DFT results

formula  symmetry  theory  real dielectric function ε_1(633 nm)  imaginary relative permittivity (2nk) at 633 nm
tetragonal Cu2Pt5Y3  P4/mbm  r2SCAN  -7.6  18